cubic perovskite BaMoO$_{3}$ (uniaxial [001] strain of +0.5%) was studied in WC, where its density of states within about 0.2 eV of the Fermi level equals 0.370 states/eV per atom, its energy relative to the unstrained cell equals 0.212 meV/atom and its uniaxial stress, positive in tension equals 1.176 GPa. LaNiAl (P-62m) was studied in r²SCAN+rVV10+SOC, where its density of states within about 0.2 eV of the Fermi level equals 0.708 states/eV per atom. KRbAl$_{2}$S$_{4}$ (Pm) was studied in LDA (remark: doubtful: the cell and its end members may not have kept one structure), where its energy of mixing from RbAlS2 and KAlS2 in the Ama2 structure equals 0.736 meV/atom. As measured, HfTiO4 (orthorhombic, Pbcn) has a refractive index of 2.08 (film, at 550 nm, as deposited, XPS Hf:Ti 0.48:0.52). Within HSE06+BSE, HfTiO$_{4}$ (P2/c) is found to have a refractive index at 589 nm with excitons of 2.315. NaLi$_{2}$AgI$_{4}$ (I-42m) (uniaxial [110] strain of -3%) was studied in r²SCAN, where its lowest optical phonon at the zone centre (negative if imaginary) equals 32.81 cm⁻¹, its mean electronic relative permittivity equals 3.209 and its long-wavelength refractive index (mean over directions) equals 1.791. Al$_{2}$InP$_{3}$ (P6$_{3}$22) was studied in TM, where its density of states within about 0.4 eV of the Fermi level equals 0.292 states/eV per atom. Within GGA-PBEsol, SrLa$_{2}$TiO$_{6}$ (C2/m) is found to have a volume of 14.2 Å³/atom. Within PET-OMat-S (machine-learned potential), MoIr$_{2}$Zn (P4/mmm) is found to have a bulk modulus of 236 GPa. SnGe7C4 (P3m1) (-0.5% uniaxial strain along [11-20]) was studied in r²SCAN, where its mean transverse strain equals 0.114 %. Within PET-OMAD-S (machine-learned potential), SrAlSiP$_{3}$ (P2$_{1}$) is found to have a volume of 23.1 Å³/atom. In$_{2}$GaAl$_{2}$N$_{5}$ (I-4m2) was studied in r²SCAN, where its elastic constant C13 equals 143.9 GPa, its elastic constant C33 equals 240.0 GPa, its elastic constant C44 equals 121.5 GPa, its Poisson's ratio (Hill average) equals 0.286, its Vickers hardness (empirical estimate) equals 13.29 GPa and its longitudinal speed of sound in a polycrystal equals 7.237 km/s. TaTiVN3 (P-6) was studied in RPA@r²SCAN, where its formation energy equals -1.17 eV/atom.